| crystal | symmetry | functional | result |
|---|---|---|---|
| Na2LiTeF | P4/mmm | HSE06+D3 | formation energy -1.8 eV per atom |
| Ac2MgThO6 | P21/c | r2SCAN | electronic permittivity 4.11; lowest optical vibration at Γ 58 cm⁻¹; highest vibration at Γ, with the longitudinal shift 610 cm⁻¹; mean frequency of the polar vibrations 152 cm⁻¹ |
| BaZn(BO3)F | P-6 | r2SCAN | formation energy -2.8 eV per atom |
| ZnIr2S4 | Fd-3m | r2SCAN+rVV10 | volume 18 Å³ per atom |